Calculated properties

Pt5In3 in Cmmm
functional: r2SCAN
reflectance (450 nm): 55 %
reflectance (550 nm): 60 %
reflectance (633 nm): 57 %
reflectance (650 nm): 57 %

TaNb3C4 in Cmmm
functional: r2SCAN
reflectance (450 nm): 32 %
reflectance (550 nm): 45 %
reflectance (633 nm): 53 %
reflectance (650 nm): 55 %

Sr2PtZn in P21/m
functional: r2SCAN
reflectance (450 nm): 41 %
reflectance (550 nm): 52 %
reflectance (633 nm): 48 %
reflectance (650 nm): 47 %

SrPdN in P42/mmc
functional: r2SCAN
reflectance (450 nm): 23 %
reflectance (550 nm): 22 %
reflectance (633 nm): 33 %
reflectance (650 nm): 35 %

In5Ga2Bi2 in Cmce
functional: r²SCAN+rVV10
reflectance (450 nm): 80 %
reflectance (550 nm): 81 %
reflectance (633 nm): 81 %
reflectance (650 nm): 81 %

BaAu2Ga5 in Immm
functional: r2SCAN
reflectance (450 nm): 66 %
reflectance (550 nm): 65 %
reflectance (633 nm): 65 %
reflectance (650 nm): 65 %

BaMn2Ga9 in P6/mmm
functional: r2SCAN
reflectance (450 nm): 57 %
reflectance (550 nm): 57 %
reflectance (633 nm): 58 %
reflectance (650 nm): 58 %

Zr2MnIr in P4/mmm
functional: r2SCAN
reflectance (450 nm): 45 %
reflectance (550 nm): 54 %
reflectance (633 nm): 59 %
reflectance (650 nm): 61 %

HfRhPt in P63/mmc
functional: r2SCAN
reflectance (450 nm): 55 %
reflectance (550 nm): 53 %
reflectance (633 nm): 52 %
reflectance (650 nm): 51 %

MgPt7Sn2P2 in I4/mmm
functional: r2SCAN
reflectance (450 nm): 59 %
reflectance (550 nm): 59 %
reflectance (633 nm): 58 %
reflectance (650 nm): 58 %

MgNiAl9 in P63/mmc
functional: r2SCAN
reflectance (450 nm): 77 %
reflectance (550 nm): 72 %
reflectance (633 nm): 71 %
reflectance (650 nm): 70 %

Ba4TeSeI2 in P2/m
functional: r²SCAN+rVV10
reflectance (450 nm): 7 %
reflectance (550 nm): 3 %
reflectance (633 nm): 3 %
reflectance (650 nm): 4 %

CaPtZn11 in C2/m
functional: r2SCAN
reflectance (450 nm): 64 %
reflectance (550 nm): 68 %
reflectance (633 nm): 71 %
reflectance (650 nm): 72 %

Hf4SnC2S in P-6m2
functional: r2SCAN
reflectance (450 nm): 44 %
reflectance (550 nm): 47 %
reflectance (633 nm): 54 %
reflectance (650 nm): 54 %

ZrTa5Mo6 in Immm
functional: r2SCAN
reflectance (450 nm): 48 %
reflectance (550 nm): 50 %
reflectance (633 nm): 53 %
reflectance (650 nm): 54 %

BaIn6Sn in P4/mmm
functional: r2SCAN
reflectance (450 nm): 70 %
reflectance (550 nm): 66 %
reflectance (633 nm): 65 %
reflectance (650 nm): 65 %

Ba3Pd2Al9 in Immm
functional: r2SCAN
reflectance (450 nm): 55 %
reflectance (550 nm): 55 %
reflectance (633 nm): 55 %
reflectance (650 nm): 54 %

Pd6Sn2Se in P-62m
functional: r2SCAN
reflectance (450 nm): 50 %
reflectance (550 nm): 56 %
reflectance (633 nm): 58 %
reflectance (650 nm): 60 %

Ir2PdZn8 in Immm
functional: r2SCAN
reflectance (450 nm): 51 %
reflectance (550 nm): 58 %
reflectance (633 nm): 59 %
reflectance (650 nm): 59 %

Fe3ZnAl4 in P4/mmm
functional: r2SCAN
reflectance (450 nm): 54 %
reflectance (550 nm): 52 %
reflectance (633 nm): 53 %
reflectance (650 nm): 53 %

HfNiSb in P-6m2
functional: r2SCAN
reflectance (450 nm): 47 %
reflectance (550 nm): 48 %
reflectance (633 nm): 43 %
reflectance (650 nm): 43 %

BaAu6Si in R-3m
functional: r2SCAN
reflectance (450 nm): 56 %
reflectance (550 nm): 61 %
reflectance (633 nm): 56 %
reflectance (650 nm): 55 %

LaRhCuGa2 in P4/nmm
functional: r2SCAN
reflectance (450 nm): 54 %
reflectance (550 nm): 56 %
reflectance (633 nm): 61 %
reflectance (650 nm): 62 %

Ba2CuAu3Sn4 in P-4m2
functional: r2SCAN
reflectance (450 nm): 46 %
reflectance (550 nm): 48 %
reflectance (633 nm): 50 %
reflectance (650 nm): 52 %

Ir5BeGa4 in P4/mmm
functional: r2SCAN
reflectance (450 nm): 45 %
reflectance (550 nm): 46 %
reflectance (633 nm): 48 %
reflectance (650 nm): 49 %

LaIr2Ge2 in P4/nmm
functional: r2SCAN
reflectance (450 nm): 43 %
reflectance (550 nm): 49 %
reflectance (633 nm): 51 %
reflectance (650 nm): 51 %

Ca2PtGe3 in Cm
functional: r2SCAN
reflectance (450 nm): 53 %
reflectance (550 nm): 53 %
reflectance (633 nm): 50 %
reflectance (650 nm): 49 %

BaAg2Sn2 in I4/mmm
functional: r2SCAN
reflectance (450 nm): 50 %
reflectance (550 nm): 44 %
reflectance (633 nm): 43 %
reflectance (650 nm): 43 %

ZrNbTe3 in C2/m
functional: r²SCAN+rVV10
reflectance (450 nm): 44 %
reflectance (550 nm): 44 %
reflectance (633 nm): 44 %
reflectance (650 nm): 44 %

Pd5PtSn4 in Immm
functional: r2SCAN
reflectance (450 nm): 52 %
reflectance (550 nm): 55 %
reflectance (633 nm): 52 %
reflectance (650 nm): 53 %

Sr2Pt4AgGe3 in P-4m2
functional: r2SCAN
reflectance (450 nm): 44 %
reflectance (550 nm): 53 %
reflectance (633 nm): 57 %
reflectance (650 nm): 59 %

SrGaAs in Pnma
functional: r²SCAN+rVV10
reflectance (450 nm): 44 %
reflectance (550 nm): 41 %
reflectance (633 nm): 40 %
reflectance (650 nm): 40 %